[SevenNet-l3i5 (machine-learned potential)] NbW in Amm2, (110) surface, 8.3 Å film: E_surf = 3.5 J/m^2
[PBEsol+D3] silicon ditelluride in C2/c, In substitutional on Si, on 1 of 12 sublattice sites (remark: doubtful: it includes the strain energy of another functional's geometry): ΔE_sub = -0.1 eV
[SCAN+rVV10] Hf4InTe8 in R-3m, neutral vacancy on the In sublattice, supercell size: 52 atoms, reference: pure elements (remark: doubtful: it includes the strain energy of another functional's geometry): E_form = -0.2 eV
[HISS] In2S3 in Imm2, (110) surface, 11.2 Å film (remark: doubtful: it includes the strain energy of another functional's geometry): E_surf = 0.4 J/m^2